Simulation summary

Bi₂WO₆ (Aea2, No. 41) by CAM-B3LYP -> calculated band-gap energy 6.24 eV
CdI2-type SiS₂, applied [112̄0]–[0001] shear of +3.6% by HSE -> calculated band-gap energy 2.22 eV